Simulation summary

formula & symmetry & case & theory & computed smallest direct gap [eV] \\
\hline
ordered Ge0.5Si0.5O2 & I-4 & constrained to the SnSiO4 lattice & HSE & 6.173 \\